First-principles data

With LDA, we obtain for a neutral Li interstitial in Ag3As2O8 (P-1) (26-atom cell) a density of states within about 0.4 eV of the Fermi level of 0.313 states/eV per atom.
With r2SCAN, we obtain for the Ti-In-Pb-Sn compound Ti<sub>8</sub>InPbSn<sub>2</sub> (Imm2) a density of states within about 0.4 eV of the Fermi level of 0.877 states/eV per atom and an energy of mixing from Ti4PbSn and Ti4InSn in the P-6m2 structure of -3.653 meV/atom.
With r2SCAN+rVV10, we obtain for an Y<sub>Sc</sub> center (next to 3 Ga, 1 Ni, 4 Ru and 6 Sc) in Sc-Ru-Ni-Ga compound Sc<sub>4</sub>Ru<sub>2</sub>NiGa (R-3m) (site fraction 1/16) a density of states within about 0.4 eV of the Fermi level of 0.494 states/eV per atom.
Calculations on a V<sub>In</sub><sup>×</sup> center (site 3 of 5) in Ag-In compound Ag<sub>3</sub>In<sub>5</sub> (Pmm2) (supercell of 32 atoms) with PBEsol yield a density of states within about 0.4 eV of the Fermi level of 0.379 states/eV per atom.
Calculations on a Sb<sub>Al</sub> center (site 1 of 2) in D022 TiAl<sub>3</sub> (site fraction 1/27) with AM05 yield a density of states within about 0.4 eV of the Fermi level of 0.399 states/eV per atom.
Calculations on the strontium iridium germanide Sr<sub>2</sub>IrGe (Amm2) with r2SCAN yield a density of states within about 0.4 eV of the Fermi level of 0.547 states/eV per atom.
With PBEsol, we obtain for a V<sub>Co</sub><sup>×</sup> center in Mo-Co-Ni compound MoCoNi<sub>2</sub> (I4/mmm) (supercell of 36 atoms) a density of states within about 0.4 eV of the Fermi level of 1.021 states/eV per atom.
With r2SCAN, we obtain for Au substituting for Si (site 2 of 3) in Fe11Si5 (Pm-3m) (1 in 10) a density of states within about 0.4 eV of the Fermi level of 0.697 states/eV per atom and a largest spin moment on one atom of 2.776 μB.
With r2SCAN+rVV10, we obtain for Nb5Fe4Si4 (I4/m) a density of states within about 0.4 eV of the Fermi level of 0.628 states/eV per atom.
With r2SCAN, we obtain for Sb6Te3Se (Pm) a density of states within about 0.4 eV of the Fermi level of 0.416 states/eV per atom and an energy of mixing from Sb3Te2 and Sb3Se2 in the R-3m structure of 3.674 meV/atom.
With r2SCAN+D3(BJ)-ATM, we obtain for a V<sub>Pd</sub><sup>×</sup> center (site 2 of 3) in Mo-Pd compound MoPd<sub>5</sub> (Cmmm) (supercell of 36 atoms) a density of states within about 0.4 eV of the Fermi level of 0.871 states/eV per atom.
With MGGAC, we obtain for Y4P4Te3Se (Cm) a density of states within about 0.4 eV of the Fermi level of 0.220 states/eV per atom.
Calculations on a Hf<sub>Zr</sub> center in Al2 Cu1 Ir2 Ni1 Zr2 (P-4m2) (dopant: Hf, 12.5%) with PBEsol yield a density of states within about 0.4 eV of the Fermi level of 0.624 states/eV per atom.
With WC, we obtain for an Ag<sub>Mg</sub> center in Mg-Sc-Ru compound MgSc<sub>3</sub>Ru<sub>2</sub> (P4/mmm) (dopant: Ag, 25%) a density of states within about 0.4 eV of the Fermi level of 0.563 states/eV per atom.
Calculations on a Co<sub>Ni</sub> center (site 1 of 2) in Ni-Ag-In-Bi compound Ni<sub>6</sub>AgIn<sub>4</sub>Bi (Imm2) (site fraction 1/18) with HSE06 yield a density of states within about 0.4 eV of the Fermi level of 0.341 states/eV per atom.
With PBEsol, we obtain for C1 S1 Sc1 Y1 (R3m) a density of states within about 0.4 eV of the Fermi level of 0.134 states/eV per atom.